1. ZrO2 in the tetragonal P42/nmc structure with La replacing 12.5% of the cations, charge-balanced by vacancies on 3.12% of the O sites, lattice-matched to the polar phase's (111) plane under -2% biaxial strain, own minimum-energy orientation, cation disorder from a single Zr28La4O62 SQS: HSE06 on r2SCAN+rVV10 geometries (remark: the same calculation in r2SCAN+rVV10 missed its lab check; the tetragonal cell is distorted, and is tetragonal only on average) energy relative to the antipolar Pbca film -52.1 meV per formula unit